Calculated properties

- Mo/N-terminated β-Mo2N(001) with adsorbed Mo(NH2)(PF3)4: rev-vdW-DF2 (remark: some starts fell apart, so it may be short-lived) longest F–P bond in the adsorbed species 1.79 Å, adsorbate Mo–N bond length 2.23 Å